First-principles data

crystal, symmetry, case, theory, remark, result
Si(100)-(2×1) surface with every surface dimer terminated by one Br per atom, -, "etch step (*Si)2(*SiBr)SiBr + H(g) → Si-H-Si, with the radical bridging the two atoms whose bond has parted (H• breaking the Si-Si back bond), 1.18 nm² slab cell", HSE06-D3(BJ)//r2SCAN+rVV10 with a ωB97M-V cluster correction, r2SCAN+rVV10 missed its lab check on barriers; semilocal DFT tends to lower or remove radicals' barriers; the saddle covers only a later part of the step; the saddle covers only part of the step, activation energy of the reverse reaction 0.26 eV
the gas-phase reaction MoOCl4 + Si(NH2)(OSiH3)3 → MoO(NHSi(OSiH3)3)Cl3 + HCl, -, second reactant: a molecular model of an amino group on oxide; surface modeled: silicon oxynitride, PBE0-D3(BJ)//ωB97X-D3(BJ), "not checked against measurements; the new group bends back onto the metal, which a surface may not allow", ΔrH(298 K) -18.2 kJ/mol
Rh–hfac bond cleavage on Rh(111) (Rh(hfac)(CO)2* → Rh(CO)2* + hfac*), -, hfac: hexafluoroacetylacetonate, r2SCAN+rVV10//rev-vdW-DF2, this method puts whole depositions too far uphill; the slab's lower magnetic state isn't used, reaction energy for separately adsorbed reactants and products 0.09 eV
surface reaction SiF2I2* → SiF2I* + I* on the Ni-terminated δ-Ni2Si(100) surface (axes b < a < c), -, -, optB88-vdW//rev-vdW-DF2, not checked against measurements; a bond is so stretched that an adsorbate may be little more than its pieces, reaction energy for separately adsorbed reactants and products -1.85 eV
gas-phase dissociative ionization e⁻ + WCl5(NCMe) → WCl4(NCMe)⁺ + Cl + 2 e⁻, -, NCMe: acetonitrile, ωB97M-V//ωB97X-D3(BJ), not checked against measurements, thermodynamic threshold (T = 0 K) 9.94 eV
bare Ru(0001), -, "reaction HfCl4 → HfCl3* + Cl* at a full inhibitor layer of thiophene (bound by thiophene → C4H4S*; 2.5 per nm²), less one molecule per cell,, 1.57 nm² cell, gas at 10 Pa", transition-state theory on r2SCAN+rVV10, not checked against measurements; an unconfirmed saddle; with estimated vibrations, "log10 of the net rate per site in s⁻¹ at 150 °C, for this reaction in the absence of competing ones 4.2; log10 of the net rate per site in s⁻¹ at 250 °C, for this reaction in the absence of competing ones 4.1; log10 of the net rate per site in s⁻¹ at 350 °C, for this reaction in the absence of competing ones 4.1"
anatase TiO2 with 1 Er for Ti and 1 F for O in 8 formula units, -, "lowest arrangement found, stress-free, space group Cm, the ideal anatase cell's axes a ≤ b", DFT (LDA), "not checked against measurements; functionals disagree on whether it's polar; the cell is polar, so this may be a frozen ferroelectric's response; includes local shifts around the defects", polarization estimated from nominal ionic charges 5.4 μC/cm²
interstitial H in amorphous InGaZnO4 (cooled at 270 K/ps), -, -, DFT-r2SCAN, a learned potential made the glass; not checked against measurements; the RPA puts such levels lower in energy, "s.d. across samples of the charge transition level (CTL) for +1/-1 (each charge at its own lowest-energy site, hydride-only data for charge -1) 0.11 eV"
amorphous In-Zn oxide (In:Zn = 2:1), -, "O atom (bonded to 3 In at 2.06 to 2.15 Å), defect-free, quenched sample 1", HSE06 on r2SCAN geometries, such values missed their lab check; a learned potential made the glass, ¹⁷O quadrupole coupling constant (C_Q) 5.31 MHz
cyclic adsorbate cyclo[C(CHCH3)CHCHCHCH] on an Ir(111) slab, -, -, RPBE//rev-vdW-DF2, the same calculation in rev-vdW-DF2 missed its lab check on binding energies, adsorption free energy in the harmonic approximation at 200 °C and 10 Pa -0.14 eV; adsorption free energy in the harmonic approximation at 300 °C and 10 Pa 0.18 eV; adsorption free energy in the harmonic approximation at 400 °C and 10 Pa 0.49 eV
reaction Ta(N(CH3)2)3(NH)* + H* → Ta(N(CH3)2)2(NH)* + HN(CH3)2* on N-terminated ε-TaN(10-11), -, -, optB88-vdW//rev-vdW-DF2, "the same calculation in rev-vdW-DF2 missed its lab check; the saddle is only one stage's, and another may be higher; a much lower path may exist; DFT didn't follow the whole path", activation barrier with respect to the separately adsorbed reactants 2.05 eV
LaPt, Cmcm, "(100)-oriented single crystal, current in the (100) plane at 90° to [001], completely diffuse boundary scattering at the surfaces", r2SCAN + a Boltzmann size-effect model, not checked against measurements; its bulk resistivity comes from a calculation that missed its lab check, thin-film resistivity at 295 K and 5 nm thickness 36.1 μΩ cm; thin-film resistivity at 295 K and 10 nm thickness 30.6 μΩ cm; thin-film resistivity at 295 K and 20 nm thickness 27.7 μΩ cm
gaseous HfMe4⁺, -, "doublet, cation of: tetramethylhafnium", ωB97X-D3(BJ), -, shortest central atom–ligand distance d(Hf–C) 2.155 Å; maximum Hf–C distance (central atom to ligand) 2.528 Å; minimum bond angle θ(C–Hf–C) 105 degrees; largest angle subtended at Hf by two C atoms 114 degrees
alpha-quartz silica, P3221, "P dopant on a Si site (P_Si), N↑ − N↓ equivalent to 1 μB at q = 0 and 0 μB at q = -1, higher-lying local minimum at q = 0", DD-r2SCAN, one charge is never the lowest (negative U); such values missed their lab check, "Eem for electron capture at q = 0 (vertical, if radiative) 0.68 eV; vertical defect-to-conduction-band transition energy, initial charge -1 7.20 eV; vertical emission energy for radiative hole capture at charge state -1 3.38 eV; vertical excitation energy from the VBM to the defect level, initial charge state 0 9.90 eV"
"amorphous multicomponent oxide with In, Ga and Zn cations in a mole ratio of 4:2:3", -, "In atom (with a share of the trapped electrons; neighbours O at 2.13, 2.13, 2.22 and 2.31 Å; nearest metal Ga at 2.57 Å; 3.84 Å from the defect) at interstitial H (charge -1; as a hydroxyl; nearest metals Zn at 2.4 Å, Zn at 2.6 Å, Ga at 2.7 Å, In at 2.8 Å and In at 2.8 Å)", HSE06 on r2SCAN geometries, "such values missed their lab check, which had only other elements; a learned potential made the glass; metals trap two of the electrons, and in HSE06 such forms are almost never as stable as charge +1", QCC C_Q for In-115 -414 MHz; EFG asymmetry parameter η 0.87
AlHCl2/CoAl(110) with mixed Al/Co termination, -, -, r2SCAN+rVV10//rev-vdW-DF2, the same calculation in rev-vdW-DF2 missed its lab check on binding energies; the slab's lower magnetic state isn't used, adsorption free energy in the harmonic approximation at 200 °C and 10 Pa -1.80 eV; adsorption free energy in the harmonic approximation at 300 °C and 10 Pa -1.55 eV; adsorption free energy in the harmonic approximation at 400 °C and 10 Pa -1.31 eV
thermal atomic layer deposition of RuAl from sequential pulses of RuO4 and AlH3(N(CH3)3) on the Al-terminated RuAl(100) surface, -, "doses: 10 Pa for 2 s then 100 Pa for 10 s, with 5 s purges", a mean-field microkinetic model on rev-vdW-DF2 (worse than guessing on published processes), "this model missed its lab check; saturation is unsure, as dense layers rebuild the surface; no growth of RuAl, with solid Al2O3 favoured; that may be false, as this functional puts deposition too far uphill; the co-reactant alone keeps depositing its own metal; not yet steady", net Al deposition per ALD cycle at 200 °C 0.00 atoms/nm²; net Ru deposition per ALD cycle at 200 °C 0.00 atoms/nm²; net Al deposition per ALD cycle at 300 °C 0.00 atoms/nm²; net Ru deposition per ALD cycle at 300 °C 0.00 atoms/nm²
gaseous ReO2, -, name: rhenium dioxide, ωB97M-V//ωB97X-D3(BJ), -, lowest-energy spin multiplicity 4
interstitial O in amorphous In-Ga-Zn oxide (In:Ga:Zn = 4:1:1), -, "at a site where it rests at charge 0 as a peroxide ion, with O bonded to Ga at 1.89 Å, In at 2.26 Å, and O bonded to Zn at 1.98 Å, In at 2.21 Å, Ga at 2.21 Å, Fermi level at the conduction band minimum, against ½O2", HISS, "a learned potential made the glass; not checked against measurements, and a related check on crystals missed; one site in one model", formation energy in charge state 0 1.07 eV
sublimation 1/2 Al2(C7H8NO)2(Me)4(s) → AlC9H14NO(g) (C7H8NO has SMILES CC([O-])c1ccccn1), -, "P2/c molecular solid, 2 f.u. in each primitive cell, hypothetical packing borrowed from the analogous gallium compound", rev-vdW-DF2, this method missed its lab check on differences between like compounds; this functional's sublimation energies depend on the pseudopotentials, "vibrationless sublimation energy Δ_subE at 0 K 146.5 kJ/mol; subl. enthalpy (298 K, ΔE_static − 2RT approximation) 141.5 kJ/mol"
fluorine-terminated rutile SnO2(110) at 9.3 F nm⁻², -, "ligand transfer F* + SiCl4 → Cl* + SiFCl3, which hands Cl to a top Sn atom (originally bonded to 5 O and 1 F), 1.29 nm² slab cell", r2SCAN+rVV10, sensitive to the slab's thickness, "difference in zero-point energy between the transition state and the adsorbed state (TS minus adsorbed) -0.01 eV; zero-point correction to the apparent activation barrier, measured from the separated reactants 0.01 eV; zero-point energy change upon adsorption prior to reaction 0.01 eV; ΔE_ZPE for the reaction, from isolated reactants to isolated products 0.01 eV"
hydroxylated m-ZrO2(-111) with 4.5 × 10¹⁴ bridging OH/cm², -, "reaction Zr(NMe2)4 → Zr(NMe2)3* + NMe2* (Zr(NMe2)4 = tetrakis(dimethylamido)zirconium) at a full inhibitor layer of acetic acid (bound by AcOH + OH* → C2H3O2* + H2O; 4.5 per nm²), less one molecule per cell,, in-plane cell area 1.33 nm²", r2SCAN+rVV10, not checked against measurements; in the adsorbed product the ligand only bridges to the surface, "reaction energy to the adsorbed products, relative to the separated reactants -0.31 eV"
"He–Zn pair (neutral atoms, isolated)", -, "lowest electronic state found, relative to the separated-atom limit", scalar-relativistic LDA, not checked against measurements, energy relative to the separated atoms at R = 0.25 Å 791.5 eV; energy relative to the separated atoms at R = 0.3 Å 511.5 eV; energy relative to the separated atoms at R = 0.35 Å 345.9 eV; energy relative to the separated atoms at R = 0.4 Å 243.7 eV; energy relative to the separated atoms at R = 0.45 Å 177.7 eV; energy relative to the separated atoms at R = 0.5 Å 133.2 eV
gas-phase dissociative ionization e⁻ + AlBr3(thf) → AlBr3⁺ + THF + 2 e⁻, -, thf: tetrahydrofuran, r2SCAN-D4//ωB97X-D3(BJ), not checked against measurements, thermodynamic threshold (T = 0 K) 11.76 eV
surface reaction CH3CO_ads → CH3C_ads + O_ads on single-crystal Pt(111), -, -, rev-vdW-DF2, this method missed its lab check, energy barrier for the surface reaction from the adsorbed initial state 2.04 eV
"Si2Cl6* → SiCl2SiCl3* + Cl* on Co-precovered, Si-terminated CoSi2(111) (2.7 Co/nm²)", -, slab cell with a surface area of 1.12 nm², harmonic transition-state theory on rev-vdW-DF2, this method missed its lab check on clean surfaces' barriers; DFT didn't follow the whole path; the saddle is mainly another motion than the bond's breaking, log10 of the forward rate constant in s⁻¹ at 200 °C 11.8; log10 of the forward rate constant in s⁻¹ at 300 °C 11.9; log10 of the forward rate constant in s⁻¹ at 400 °C 11.9; log10 of the reactive uptake coefficient per gas-surface collision at T = 300 °C 0.0
wurtzite aluminum nitride, -, "C dopant on a N site (C_N), defect charge -1, conc. 1E20 cm-3, w/o free-carrier scattering, directional avg.", HSE06 (partly with r2SCAN force constants) + T-matrix and Boltzmann transport, the same calculation in r2SCAN missed its lab check on dopants that give free carriers; the change in the bonds probably reaches beyond the atoms calculated, lattice thermal conductivity κL at room temperature in the mass-only approximation for defect scattering 339 W m-1 K-1
H at the Cu(111)/C-terminated 3C-SiC(-1-1-1) coincidence interface, -, "area per solute 0.72 nm², supercell with 13:9 surface cells, rotation angle 13.9°, in-plane strains in SiC of -1.4% and -1.4%", RPBE, "not checked against measurements; an idealized interface, with no sites tried inside the SiC", segregation energy from interstitial solution in bulk copper to the energetically most favourable site (negative if bound) -0.60 eV
the reactant complex of the gas-phase reaction Hf(CH3O)(MeCp)2(CH3) + HOSiH2OSiH2OH → Hf(OSiH2OSiH2OH)(MeCp)2(CH3) + CH3OH, -, singlet; second reactant: a molecular model of a pair of neighbouring silanols; surface modeled: silica, PBE0-D3(BJ)//ωB97X-D3(BJ), not checked against measurements, enthalpy change from the free reactants at 298 K -59.4 kJ/mol
SrAg2Si2, I4/mmm, r2SCAN structure, r2SCAN+SOC, -, "specific Sharvin conductance, (001) plane 0.539 ×10¹⁵ S/m²; specific Sharvin conductance, (100) plane 0.453 ×10¹⁵ S/m²; specific Sharvin conductance, (110) plane 0.451 ×10¹⁵ S/m²; specific Sharvin conductance, (101) plane 0.468 ×10¹⁵ S/m²; specific Sharvin conductance, (111) plane 0.456 ×10¹⁵ S/m²"
perovskite polymorph of LaLuO3, -, "coherently strained (001) film, biaxial ε∥ = +2%, P21/m symmetry, referred to pseudocubic axes with b ≥ a", DFT-PBEsol, not checked against measurements, "lattice parameter along the a axis 4.221 Å; unit-cell dimension b 4.221 Å; unit-cell edge length c 4.075 Å; volume per formula unit 72.56 Å3; average bond angle at the anions bridging octahedra 142.1 degrees; maximum absolute deviation of the lattice angles α, β, γ from 90° 1.9 degrees"
Zn-substituted polar orthorhombic ZrO2 with Zn on 9.38% of cation sites and 4.69% of the O sites vacant to compensate it, -, "fully relaxed Zr29Zn3O61 supercell, one special quasi-random structure", HSE06 on r2SCAN+rVV10 geometries, not checked against measurements, theoretical energy gap (counting any defect levels) 5.10 eV